Computed values

Task: estimate the r²SCAN result for Sr2Rh9B6 (P6/mmm, #191).
Answer: elastic stiffness constant C11 308 GPa, elastic stiffness constant C12 128 GPa, elastic stiffness constant C13 120 GPa, elastic stiffness constant C33 421 GPa and elastic stiffness constant C44 89.3 GPa

Q: What does r²SCAN give for SrCa2Zn2 (P4/mbm, #127)?
A: The elastic stiffness constant C11 is 45.0 GPa, the elastic stiffness constant C12 is 14.9 GPa, the elastic stiffness constant C13 is 23.2 GPa, the elastic stiffness constant C33 is 31.6 GPa, the elastic stiffness constant C44 is 19.9 GPa and the elastic stiffness constant C66 is 14.2 GPa.